formula  space group  system  method  ΔE_sub [eV]
Ti2Ir2Au  P4/mbm  Pd substituting for Ir, 1 in 12  DFT-r2SCAN  0.38
potassium metaniobate  Amm2  Re-for-Nb substitution, 1 in every 6 substituted  DFT-PBEsol  4.18